Task: estimate the optB88-vdW result for Pb2Si4C3Ge3 [P3m1] (on the lattice of Sn2Si4C3Ge3).
Answer: density of states within about 0.4 eV of the Fermi level 0.247 states/eV per atom

Q: What does rev-vdW-DF2 give for Zr2Mo3C3Sn2 [P3m1]?
A: The formation energy is 0.45 eV per atom.

Q: What does r2SCAN give for Al₃PAs₂ [I4̄m2] (uniaxially strained by -2.25% along [100])?
A: The energy relative to the unstrained cell is 4.504 meV/atom and the uniaxial stress, positive in tension is -2.936 GPa.

Q: What does PBE give for TiSi₂O₆ [C222] (under 6 GPa)?
A: The longest distance from O to its first shell of neighbours is 1.794 Å and the change in volume is -5.248 %.

Q: What does HSE06 give for ScHf₂TaO₈ [I4̄] ((001) in-plane biaxial strain of +3%)?
A: The calculated band gap is 5.11 eV.

Task: estimate the PBE result for HfWO₅ [Pmn2₁] ((010) in-plane biaxial strain of -2%).
Answer: energy relative to the unstrained cell 15.62 meV/atom and mean in-plane stress, positive in tension -8.665 GPa

Task: estimate the LDA result for CdSiSb₂ [R3m] (lattice fixed to that of PbSiSb₂).
Answer: density of states within about 0.2 eV of the Fermi level 0.689 states/eV per atom and mean Fermi velocity 4.416 10⁵ m/s

Q: What does Stillinger-Weber (force field) give for Cd₂HgSTe₂ [Imm2] (uniaxially strained by +1.6% along [001])?
A: The volume is 30.8 Å³ per atom.

Task: estimate the GW (G0W0@PBE) result for ordered InOCl₀.₅Br₀.₅ [Pmm2] (applied [100]–[001] shear of +2.25%).
Answer: calculated smallest direct gap 3.878 eV

Task: estimate the PBE result for CuCdZnO₃ [Imm2].
Answer: density 6.062 g/cm³, mean distance to the nearest neighbour 2.033 Å, lattice constant a 3.587 Å, lattice constant b 3.632 Å, lattice constant c 12.17 Å and mean distance from the Cu site to its 4 nearest neighbours 1.958 Å

Task: estimate the PBE result for Ta5TiC6 [C2/m] (-1.2% biaxial strain in the (001) plane).
Answer: density of states within about 0.4 eV of the Fermi level 0.303 states/eV per atom

Task: estimate the vdW-DF result for ordered NiS₀.₅Se₀.₅ [R3̄m].
Answer: lowest optical phonon at the zone centre (negative if imaginary) 50.75 cm⁻¹

Q: What does HSE06@PBE give for ZnTe ((001) in-plane biaxial strain of +0.75%)?
A: The calculated band gap is 2.12 eV.
When unstrained ZnTe (cubic, F-43m) is measured, the band gap is 2.25 eV (300 K).

Task: estimate the PBEsol result for ZrTaF6 [I4/mmm] (on the lattice of ZrVF6).
Answer: mean distance to the nearest neighbour 2.003 Å and mean distance from the Ta site to its 6 nearest neighbours 1.998 Å

Task: estimate the PBE result for ordered Ge₀.₂Si₀.₈ [Cm] ((100) in-plane biaxial strain of -0.5%).
Answer: lattice constant a 12.96 Å, lattice constant b 3.892 Å, lattice constant c 9.525 Å, density 2.930 g/cm³, mean distance to the nearest neighbour 2.373 Å and shortest distance from Ge to its first shell of neighbours 2.409 Å

Task: estimate the PBE result for Ho₁₀CoGa₃ [P6₃/mmc].
Answer: lattice constant a 9.447 Å and lattice constant c 9.370 Å

Q: What does PBEsol give for HfGeSi₂O₈ [I4̄m2]?
A: The volume is 10.1 Å³ per atom.

Task: estimate the PBEsol result for rock-salt PbS.
Answer: shear modulus (Hill average) 33.19 GPa, Young's modulus (Hill average) 84.15 GPa, elastic constant C11 149.4 GPa, elastic constant C12 15.79 GPa and elastic constant C44 19.93 GPa
As measured, it has a shear modulus of 33 GPa (cubic, polycrystal, 293 K), a Young's modulus of 68.95 GPa (polycrystal, PECS sintered, resonant ultrasound spectroscopy), a C11 of 127 GPa (galena, single crystal, 298 K), a C12 of 29.8 GPa (300 K) and a C44 of 24.8 GPa (300 K).

Task: estimate the PBEsol result for Li16TaNbP8O [R3] (+0.5% biaxial strain in the (0001) plane).
Answer: strain normal to the (0001) plane -0.320 %

Task: estimate the PBE+U result for RbHoFeF₆ [Imma].
Answer: lattice constant a 7.638 Å, lattice constant b 8.175 Å and lattice constant c 11.35 Å

Q: What does r2SCAN give for Na₉Pb₄ [Cmcm]?
A: The density is 4.532 g/cm³, the mean distance to the nearest neighbour is 3.203 Å, the lattice constant a is 5.449 Å, the lattice constant b is 9.445 Å, the lattice constant c is 29.50 Å and the mean distance from the Pb site to its first shell of neighbours is 3.258 Å.

Task: estimate the MACE-MPA-0 (machine-learned potential) result for Ta₂Nb₃C₂N₃ [Amm2].
Answer: lowest optical phonon at the zone centre (negative if imaginary) 60.74 cm⁻¹

Task: estimate the PBE result for CdSb [Pbca] (-3% biaxial strain in the (010) plane, other dimensions held).
Answer: mean in-plane stress, positive in tension -2.986 GPa

Q: What does PBE give for Y₂InN₃ [I4/mmm]?
A: The calculated smallest direct gap is 0.856 eV.